Calculated properties

Cu$_2$Al$_2$Se$_3$S in C2, Va$_\text{S}$ center, in the growth that favours it most / r²SCAN with HSE06 band edges / formation energy with Fermi level at valence band top (charge +2): 1.40 eV / formation energy with Fermi level at valence band top (charge 0): 2.09 eV / formation energy with Fermi level at valence band top (charge -1): 3.93 eV / formation energy with Fermi level at valence band top (charge -2): 6.31 eV / formation energy with Fermi level at valence band top (charge -3): 9.59 eV
La3CuSnSe7 in P63, Sn-on-La antisite defect, in the growth limit that most favours this defect / r²SCAN+rVV10 with HSE06 band edges / formation energy with Fermi level at valence band top (charge +1): 0.87 eV / formation energy with Fermi level at valence band top (charge 0): 1.17 eV / formation energy with Fermi level at valence band top (charge -1): 1.62 eV